Compound & Symmetry & Method & Remark & Magnetic moment per atom [μB per atom] & experimental value \\
\hline
ScCo₂Sn & #139 & r2SCAN meta-GGA & the magnetic order is undecided & 0.00 & ScCo2Sn (Fm-3m): saturation moment per atom = 0.255 μB (at 4.2 or 5 K) \\